First-principles data

the reaction SiHCl3* → SiCl3* + H* on Si-terminated tetragonal MoSi2(112) precovered with 16.9 F per nm², 1.24 nm² cell / rev-vdW-DF2 (remark: this method missed its lab check on clean surfaces' barriers; the layer has a lower arrangement that the search missed; the surface itself rearranges; the layer rearranges into a higher form than its reference, and a lower one may exist; may include a further rebuilding of the surface; further bonds break past the saddle) / TS energy vs. gas-phase reactant: 3.05 eV / difference in gas-referenced transition-state energy between the covered and clean surfaces (covered − clean): 2.95 eV
cleavage of one Mo–N(CH3)2 bond in adsorbed Mo((CH3)3CN)2(N(CH3)2)2 to give Mo((CH3)3CN)2(N(CH3)2)* + N(CH3)2* on the Mo(110) slab precovered by 4.6 CO species per nm², supercell area of 1.75 nm² / rev-vdW-DF2 (remark: this method missed its lab check on clean surfaces' barriers; any barrier to entering the layer is left out) / TS energy vs. gas-phase reactant: -4.02 eV
surface reaction CH3CH2I_ads → CH2CH2I_ads + H_ads on Rh(111) with 6.0 × 10¹⁴ cm⁻² of preadsorbed Cl, supercell area of 1.01 nm² / r²SCAN+rVV10//rev-vdW-DF2 (remark: the same calculation in rev-vdW-DF2 missed its lab check on clean surfaces' barriers; any barrier to entering the layer is left out; the slab's lower magnetic state isn't used) / TS energy vs. gas-phase reactant: -0.08 eV
RuCl2(CO)3(ad) → RuCl(CO)3(ad) + Cl(ad) on RuSi(110) (CsCl prototype, Ru/Si-terminated) with N(CH3)2 precoverage 3.1 nm⁻², supercell area of 0.97 nm² / r²SCAN+rVV10//rev-vdW-DF2 (remark: the same calculation in rev-vdW-DF2 missed its lab check on clean surfaces' barriers; the barrier may be too high, as the path starts above the reactants' lowest state; the surface itself rearranges) / TS energy vs. gas-phase reactant: -2.15 eV / difference in gas-referenced transition-state energy between the covered and clean surfaces (covered − clean): 0.95 eV